First-principles data

Crystal, Space group, Case, Theory, Remark, Result
L10 CoNi, P4/mmm, "double counting: fixed, bands: r2scan, kelvin: 600", r²SCAN+DMFT at 600 K with a fixed double counting, -, resistivity's change with a tenth of the assumed scattering rate 39 %; paramagnet's electronic thermal conductivity at 600 K by DMFT 46.9 W/(m K)
YTcRu, Imma, (110) surface, r2SCAN meta-GGA, -, work function 3.61 eV
ZnSb2, Pna21, -, phonons at Γ and the response to a field (r²SCAN+rVV10), -, "static permittivity, as AMSET was given it 13.5; polar phonon's effective energy 19 meV"
CuPdO2, "Pmna, no. 53", "temperature: 300, mass of: Pd, mass: 195.0", "Boltzmann equation in r²SCAN+U, with Pd's mass set to 195", without scattering by spins, "lattice thermal conductivity along b at 300 K by the Boltzmann equation in r2SCAN+U, with one element's mass changed 45.68 W/(m K); lattice thermal conductivity along c at 300 K by the Boltzmann equation in r2SCAN+U, with one element's mass changed 51.77 W/(m K)"